Crystal & Case & Method & Remark & Result \\
\hline
tetragonal P42/nmc phase of ZrO₂ with Mo substituting on 6.25% of the cation sublattice, charge-balanced by vacancies on 3.12% of the cation sites & stress-free, one quasi-random Zr29Mo2O64 cell & r2SCAN+rVV10 & not checked against measurements & pseudocubic short-axis length 5.081 Å; intermediate axis length of the pseudocubic unit cell 5.096 Å; largest pseudocubic lattice parameter 5.214 Å \\
the reaction Cu(hfac)2* → Cu(CF3C(O)CC(CF3)O)(hfac)* + H* on Al-terminated θ-CuAl2(001) & hfac: hexafluoroacetylacetonate & harmonic transition-state theory on r2SCAN+rVV10//rev-vdW-DF2 & the same calculation in rev-vdW-DF2 missed its lab check on barriers; the surface itself rearranges; it probably has a faster way to split & lg(k_fwd/s⁻¹) at 200 °C -12.5; lg(k_fwd/s⁻¹) at 300 °C -8.1; lg(k_fwd/s⁻¹) at 400 °C -4.9; log10 of the reverse rate coefficient in s⁻¹ per surface site at 300 °C, for unit coverages of the reacting species -1.2; log10 of the reactive sticking probability at 300 °C 0.0 \\
reaction Rh(acac)* → Rh* + acac* on Rh(111) & acac: acetylacetonate & RPBE//rev-vdW-DF2 & the saddle has no imaginary mode on a rigid slab & activation energy (Ea) relative to the adsorbed reactant state 0.86 eV \\
polar Pca2₁ phase of Hf₀.₅Zr₀.₅O₂ with 6.25 cat.% Y and 6.25 cat.% Ta & stress-free, one quasi-random Hf14Zr14Y2Ta2O64 cell & r2SCAN+rVV10 & not checked against measurements & a lattice parameter 5.255 Å; b-axis lattice constant 5.050 Å; unit-cell edge c 5.073 Å \\
*CH₂CO + *O → *CHCO + *OH on Ru(101̄5) & - & r2SCAN+rVV10//rev-vdW-DF2 & the same calculation in rev-vdW-DF2 missed its lab check; a lower path, on which other bonds change too, may exist & activation energy relative to the separately adsorbed reactants 1.83 eV \\
glassy In₂O₃ & O atom (bonded to 4 In at 2.06 to 2.26 Å), defect-free, quenched sample 2 & r2SCAN & such values missed their lab check; a learned potential made the glass & ¹⁷O quadrupolar coupling constant C_Q -3.44 MHz; EFG tensor asymmetry 0.44 \\
single layer of SnS-type GeSe & at +2% strain along the armchair axis with the other axis held, uniform polarization reversal at fixed lattice & r2SCAN & not checked against measurements & E_barrier (polarization switching) 570.27 meV per 4-atom cell \\
gas-phase dissociative ionization e⁻ + TiCl4(PMe3) → TiCl3(PMe3)⁺ + Cl + 2 e⁻ & - & ωB97M-V//ωB97X-D3(BJ) & not checked against measurements & thermochemical threshold Eth(0 K) 10.13 eV \\